Q: What does r²SCAN give for La2ScIr3Ge4 (P-4m2)?
A: The real permittivity ε′ at 633 nm is -0.48 and the imaginary part of the dielectric constant at a wavelength of 633 nm is 14.